{"compound": "reaction Ir(hfac)(CO)2(g) + CH3CH2I(g) + 3/2 H2(g) → Ir(s) + 2 CF3CHO(g) + C2H2(g) + 2 CO(g) + CH4(g) + HI(g)", "system": "hfac: hexafluoroacetylacetonate", "method": "CCSD(T) with measured sublimation enthalpies", "reaction enthalpy at 298 K [eV]": 3.29}
{"compound": "BCl3 on F/H-terminated GaN(10-10) (one F atop every surface Ga, one H atop every surface N)", "system": "not dissociated, surface concentration 1.01E14 cm-2", "method": "ωB97M-V//r²SCAN+rVV10", "remark": "not checked against measurements; at best metastable, as a reacted form is lower in r2SCAN+rVV10", "adsorption energy (negative if bound) [eV]": -0.57}
{"compound": "Ta4N5", "space_group": "I4/m", "system": "O trapped at a vacancy of N, the lowest of the inequivalent N sites, O next to 5 Ta and 1 N, including the vacancy's formation, O taken from H2O with release of H2, removed N referred to the pure element", "method": "r2SCAN meta-GGA", "remark": "not checked against measurements", "solution energy (without zero-point energy) [eV]": 1.02, "solution energy (with zero-point energy) [eV]": 0.79}
{"compound": "a-GaZnO (Ga:Zn = 5:1)", "system": "O atom (neighbours Ga at 1.81 Å (which has 4 O), Ga at 1.83 Å (4 O), Zn at 2.08 Å (5 O); 2.68 Å from the defect) at an O vacancy (charge 0; the missing O was bonded to 3 Ga; nearest metals Ga at 1.6 Å, Ga at 1.7 Å, Ga at 2.3 Å, Ga at 3.2 Å and Ga at 3.3 Å)", "method": "r2SCAN meta-GGA", "remark": "not checked against measurements; a learned potential made the glass; includes a lasting rearrangement of the glass; with the core hole its sign may differ", "initial-state O 1s binding-energy shift (relative to its element's mean in the defect-free film) [eV]": -0.20, "initial-state O 1s binding-energy shift (relative to the same atom without the defect) [eV]": -0.28}
{"compound": "zinc-blende silicon carbide", "system": "V_C, spin magnetic moments of 1 and 0 μB in charge states +1 and 0, respectively", "method": "r2SCAN meta-GGA", "remark": "such energies were too low in their lab check", "vertical photoionization energy (electron release from charge 0) [eV]": 0.87, "vertical emission energy if radiative (hole capture at charge 0) [eV]": 0.85}
{"compound": "Nb_Se defect in a free-standing 2H-MoSe2 monolayer", "method": "HSE06 hybrid DFT", "remark": "a charge is only barely stable", "most stable charge with Fermi level in mid gap [e]": 0.00, "highest stable charge [e]": 1, "lowest stable charge [e]": -1}
{"compound": "product complex formed when Sc(N(CH3)2)3 is protonolyzed by HI in the gas phase to Sc(N(CH3)2)2I and HN(CH3)2", "system": "2S+1 = 1", "method": "ωB97X-D3(BJ)", "entropy at 298 K and 1 bar relative to the separated reactants [J/(mol K)]": -140.8, "total Hirshfeld charge on the first reactant's atoms [e]": 0.17}
{"compound": "P on Si's site with added H near the interface of SiO2 on Si(001)", "system": "2.7 Å into the Si from interface 1", "method": "HSE06 hybrid DFT", "remark": "one site in one model; its depth differs with its charge", "net spin moment (charge state +2) [μB]": 0.00}